lanthanum nickel carbide La<sub>3</sub>Ni<sub>2</sub>C<sub>6</sub> [I4/mmm] | AM05 | density of states within about 0.4 eV of the Fermi level: 0.705 states/eV per atom
As<sub>3</sub>Hf<sub>8</sub>Ni<sub>4</sub>P [Cm] | r²SCAN+rVV10 | density of states within about 0.4 eV of the Fermi level: 0.578 states/eV per atom